{"compound": "Nb4Ti2ZrHfGe4", "space_group": "Amm2", "system": "+1% uniaxial strain along [100]", "method": "PBEsol", "theoretical band gap [eV]": 0.00}